cubic perovskite YAlO$_{3}$ (Pm$\bar{3}$m) | MACE-MPA-0 (machine-learned potential) | ΔH$_{f}$: -3.3 eV/atom; vs expt.: YAlO3 (perovskite, Pnma): formation enthalpy -1813.4 kJ/mol, or -3.7589 eV/atom (298 K)
BaSrFe4Se6 (Amm2), spins ferromagnetic | DFT-r2SCAN (remark: doubtful: it includes the strain energy of another functional's geometry) | ΔH$_{f}$: -1.0 eV/atom
L12 Ag$_{3}$Au | DFT-PBEsol (remark: doubtful: it includes the strain energy of another functional's geometry) | ΔH$_{f}$: 0.0 eV/atom
ReS2Se2V, isolated sheet | rSCAN (remark: doubtful: it includes the strain energy of another functional's geometry) | ΔH$_{f}$: -0.8 eV/atom
monoclinic GaScO$_{3}$ (Cm) | DFT-PBEsol | ΔH$_{f}$: -2.7 eV/atom
hexagonal MgRh$_{6}$P$_{4}$ (P$\bar{6}$m2) | DFT-r2SCAN (remark: doubtful: it includes the strain energy of another functional's geometry) | ΔH$_{f}$: -0.8 eV/atom
rhombohedral SrZrSb$_{2}$ (R$\bar{3}$m) | DFT-PBE | ΔH$_{f}$: -0.8 eV/atom
CoGeSb (Pbca) | DFT-PBE | ΔH$_{f}$: -0.1 eV/atom
orthorhombic TiNiSi$_{4}$ (Amm2) | LAK (remark: doubtful: it includes the strain energy of another functional's geometry) | ΔH$_{f}$: 0.0 eV/atom
trigonal Ga$_{2}$AlPAs$_{2}$ (P3m1) | PBE+SOC (remark: doubtful: it includes the strain energy of another functional's geometry) | ΔH$_{f}$: -0.4 eV/atom
tetragonal Pb$_{2}$SSe (P4/mmm) | BLYP | ΔH$_{f}$: -0.7 eV/atom
tetragonal Ba$_{2}$ScNbO$_{6}$ (P4/mmm) | r²SCAN+rVV10 (remark: doubtful: it includes the strain energy of another functional's geometry) | ΔH$_{f}$: -3.4 eV/atom